Simulation summary

1. PuPd2Si2 (I4/mmm), +0.8% biaxial strain in the (110) plane: DFT-PBEsol (110) out-of-plane strain -1.072 %